| Compound | System | Theory | Remark | Upper temperature limit of the ALD window (scanned from 50 to 400 °C) [°C] |
|---|---|---|---|---|
| thermal ALD of Ir on Ir(211) from Ir(C2H4)2Cp, then N2H4 | doses: 10 Pa for 2 s then 100 Pa for 10 s, with 5 s purges | a mean-field microkinetic model on RPBE//rev-vdW-DF2 (worse than guessing on published processes) | this model missed its lab check; every site acts as a step edge in the model; the precursor already loosens a ligand as it lands; the model has no sink for the precursor's carbon, so any that stays limits growth; no sign that the precursor is stable | 400 |
| thermal ALD of Rh on Rh(111) using sequential Rh(acac)(cod), O2 and NH3 pulses | doses: 10 Pa for 2 s then 100 Pa for 10 s then 100 Pa for 10 s, with 5 s purges, acac: acetylacetonate, cod: 1,5-cyclooctadiene | a mean-field microkinetic model on r²SCAN+rVV10//rev-vdW-DF2 (worse than guessing on published processes) | this model missed its lab check; the model has no sink for the precursor's carbon, so any that stays limits growth; no sign that the precursor is stable; the slab's lower magnetic state isn't used | 400 |
| thermal ALD of ruthenium films on Ru(0001) from the diene complex Ru(dmbd)(CO)3 with HCOOH as the second reactant | doses: 10 Pa for 2 s then 100 Pa for 10 s, with 5 s purges, dmbd: 2,3-dimethylbutadiene | a mean-field microkinetic model on r²SCAN+rVV10//rev-vdW-DF2 (worse than guessing on published processes) | this model missed its lab check; the model has no sink for the precursor's carbon, so any that stays limits growth; no sign that the precursor is stable | 400 |
| Mo(CH2CHCHCH2)3/HCOOH thermal ALD process for Mo on Mo(110) | doses: 10 Pa for 2 s then 100 Pa for 10 s, with 5 s purges | a mean-field microkinetic model on rev-vdW-DF2 (worse than guessing on published processes) | this model missed its lab check; the precursor already loosens a ligand as it lands; the model has no sink for the precursor's carbon, so any that stays limits growth; no sign that the precursor is stable; saturation is unsure, as dense layers rebuild the surface; rests on which adsorbates are assumed to crowd each other; the precursor may go on decomposing, so the real window may end far lower; the film may be impure | 400 |